Co3Fe3Ga2 in Pmmm was studied in DFT-r2SCAN, where its formation energy equals -0.16 eV/atom.
Sn(OH)N in Cmc21 was studied in HSE06+D3, where its formation energy equals -0.61 eV/atom.
diantimony triselenide (Sb2Se3) in P-3m1 was studied in r2SCAN+rVV10, where its formation energy equals -0.27 eV/atom. Experiment gives Sb2Se3 (orthorhombic, Pnma) a formation enthalpy of -0.2645 eV/atom (298 K).
Hf3Ni3ScTe8Tl in Cm was studied in DFT-r2SCAN, where its formation energy equals -0.84 eV/atom.
Au6LiTi in Fm-3m was studied in DFT-r2SCAN, where its formation energy equals -0.26 eV/atom.
Within DFT-HSE06, AlCdRbTe3 in C2/c is found to have a formation energy of -0.83 eV/atom.
Within DFT-r2SCAN, HfO8Pt6 in Fm-3m is found to have a formation energy of -1.03 eV/atom.
copper(I) perrhenate (CuReO4) in Cmcm was studied in r2SCAN+U, where its formation energy equals -1.53 eV/atom.